At the r2SCAN+rVV10 level, a wurtzite ZnO (10-10) slab model (space group P63mc, 6 cation layers, no substrate) (p(2×1), clean surfaces, 1 Be on Zn sites per 34 Å², dopants in the central layers) (remark: not checked against measurements) shows a mean Be ECoN of 4.0, an average bond length around beryllium of 1.694 Å, an average atoms-in-molecules (AIM) charge on beryllium of 1.75 e and a mean change in the vectors of bonds distant from the dopant sites of 0.03 Å.
At the r2SCAN+rVV10 level, a free-standing TiO2(110) thin film (rutile, P42/mnm, 6 cation layers) (2×1, no adsorbates, 1 Be_Ti + 1 V_O / 38 Å², dopants in the outermost cation layer) (remark: not checked against measurements) shows a mean Be ECoN of 3.7, an average bond length around beryllium of 1.629 Å, an average atoms-in-molecules (AIM) charge on beryllium of 1.74 e, a distance from the O vacancy to the nearest Be atom of 2.90 Å and a mean change in the vectors of bonds distant from the dopant sites of 0.01 Å.